bare TiN(100), ordered monolayer of the thiol C18H38S (R-SH → RS* + ½ H2, R = octadecyl), 3.74 molecules per nm², 1 per cell by rev-vdW-DF2 (remark: this kind of calculation missed its lab check; such tilts were far too large) → inclination of the molecular tails to the surface normal 48 degrees
bare Al(111), C atom (bonded to 2 O and C, and to Al of the surface) of intact adsorbed acetic acid, coverage 0.91 per nm² by r2SCAN+rVV10 → smallest bond length d(C–O) 1.36 angstrom, longest C-O bond distance 1.59 angstrom, C–C bond length 1.50 angstrom, d(C–Al_surf) 2.10 angstrom, vertical position with respect to the top non-H surface atom prior to adsorption 2.0 angstrom
rock salt GaN with Ge on 12.5% of the cation sites and compensating vacancies on 4.17% of the cation sites, stress-free, one quasi-random Ga40Ge6N48 cell by r2SCAN+rVV10 → effective number of nearest neighbors of Ga 5.8, average bond length of Ga 2.095 angstrom, effective number of nearest neighbors of Ge 5.7, average bond length of Ge 2.011 angstrom, effective number of nearest neighbors of N 5.5, average bond length of N 2.083 angstrom
interfacial S in the Cu(111)/N-TaN(0001) coincidence interface (N-terminated TaN, WC structure type), A = 0.66 nm² per solute, coincidence lattice of 4:3 surface meshes, azimuthal rotation 30°, TaN strained by -0.6% and -0.6% by RPBE (remark: not checked against measurements; an idealized interface, with no sites tried inside the TaN) → ΔE_seg for the most stable segregation site, bulk Cu substitutional reference (negative = attractive) -0.01 eV
HfN (Fm-3m), randomly placed N vacancies, 12.0 defects per 100 lattice sites, i.e. 24% of the N sublattice, static lattice, directionally averaged by r2SCAN + Kubo-Greenwood on PBEsol geometries (remark: not checked against measurements) → ρ_0 139 μΩ·cm, concentration-normalised residual resistivity of the defects 12 μΩ cm per % of sites
gaseous InMe3(thf), name: trimethyl(tetrahydrofuran)indium by ωB97M-V//ωB97X-D3(BJ) (remark: not checked against measurements) → IP_vert 8.45 eV, first adiabatic ionization energy 7.30 eV
clean NiSi(010) surface (indexed in Pnma with b as the shortest axis), C atom (in CH3; bonded to 3 H, and to Si of the surface; 1.9 Å above the adsorbate-free surface's top heavy atom) of reacted GaMe3 (split into CH3Ga (on Ni and Si) and 2 × CH3 (on Si)), adsorption density 0.89 nm⁻² by r2SCAN ΔSCF on r2SCAN+rVV10 geometries (remark: not checked against measurements; the thin slab distorts; the surface is metastable, as it has a lower form; other products may be lower) → C 1s core-level shift (CLS) referenced to C with 3 H and one Ga as bonded neighbors in the free TMGa molecule, corrected by adding the work function of the adsorbate-free surface -1.37 eV, initial-state part of the C 1s shift (relative to C bonded to 3 H and Ga in gaseous GaMe3, after adding the adsorbate-free surface's work function) 1.01 eV, final-state (screening) part of the C 1s shift (relative to C bonded to 3 H and Ga in gaseous GaMe3, after adding the adsorbate-free surface's work function) -2.38 eV
B1 MgO, complex of a N-on-O substitution and a F-on-O substitution, charge-state-specific ground-state geometry by DFT-r2SCAN (remark: the pair may not be bound; not checked against measurements) → relaxation volume ΔV_rel of the +2 charge state, Fermi energy at the valence band edge 7.6 Å3, ΔV_rel (q = +2, E_F = E_C) 27.2 Å3
a-InGaZnO4 at a low density of 5.53 g/cm³, O atom (neighbours Zn at 1.85 Å (which has 3 O), Ga at 1.91 Å (4 O), In at 2.21 Å (6 O), In at 2.41 Å (6 O); 2.69 Å from the defect) at interstitial H (charge 0; as H on metal; nearest metals Zn at 1.8 Å, Zn at 1.8 Å, Zn at 2.8 Å, Ga at 3.1 Å and Ga at 3.1 Å) by LAK on r2SCAN geometries (remark: a learned potential made the glass; the structure isn't a minimum in HSE06; this form is never the stable one in HSE06) → s contribution to the local spin moment in the PAW sphere 0.002 electrons, p-orbital spin population in the atom's PAW sphere 0.056 electrons
monoclinic HfO2, complex of a N-on-O substitution and a Ba-on-Hf substitution, charge +2, at a 3-fold site of O, C1 symmetry, local vibrational mode: the highest of 2, mainly a stretch of O-N by DFT-r2SCAN (remark: its lab check passed, but had no case like this) → change in harmonic vibrational frequency on ¹⁵N labelling of the ¹⁴N atom of the defect -22.8 cm^-1, harmonic wavenumber shift Δν for ¹⁸O-for-¹⁶O substitution at one oxygen atom 1.34 Å from the defect's nitrogen -18.2 cm^-1
the gas-phase dissociation TaO(OH)⁺ → TaO⁺ + OH by ωB97M-V//ωB97X-D3(BJ) (remark: not checked against measurements) → dissociation energy (T = 0 K) 5.42 eV
tricarbonyl(2,3-dimethylbutadiene)ruthenium adsorbed on bare α-MoO3(010), associative (non-dissociative) adsorption at 0.77 nm⁻² by HSE06-D3//r2SCAN+rVV10 (remark: not checked against measurements; the gap nearly closes, so it's sensitive to the cell and method) → E_ads (negative for stable adsorption) -0.58 eV
polar o-Hf0.5Zr0.5O2 with 9.38% of the cations replaced by Ge, zero stress, single Zr15Hf14Ge3O64 SQS, single domain, axis 1 ∥ long axis, axis 3 ∥ P (fluorite reference) by DFT-PBEsol (remark: not checked against measurements) → thin-film piezoelectric coefficient d33,f along c, substrate-clamped -4.64 pm/V
gaseous MgF2, name: magnesium difluoride by binary-encounter-Bethe (BEB) theory on Hartree-Fock orbitals with an ωB97M-V threshold (remark: not checked against measurements; its ionization threshold is unsure; may be too high, from the shift of the highest orbital) → peak electron-impact total ionization cross section (TICS) 4.64 Å², energy of the electron-impact ionisation cross-section maximum 100 eV
a-Si3N4 with an areal density of 4.3 per nm² for NH2 and 4.3 per nm² for NH, MoO2Cl2 adsorbed on a full inhibitor layer of 2,2,6,6-tetramethyl-3,5-heptanedione (enol) (bound by Hthd + NH2* → C11H19O2* + NH3; 1.7 per nm²), less one molecule per cell,, cell footprint 1.16 nm² by r2SCAN+rVV10 (remark: not checked against measurements; one patch of a glass that a learned potential made; the reference layer relaxed to a lower form; the slab has a lower form) → non-dissociative adsorption energy (negative if bound) -1.08 eV
the reaction Ru(tmm)(CO)3* → Ru(CH2C(CH)CH2)(CO)3* + H* on Ru(0001) precovered with 3.1 tmm per nm², 1.59 nm² cell, tmm: trimethylenemethane by rev-vdW-DF2 (remark: this method missed its lab check on clean surfaces' barriers) → E_TS − E_IS, with the adsorbed reactant as initial state 1.05 eV, transition-state energy referenced to the vapour-phase reactant 0.58 eV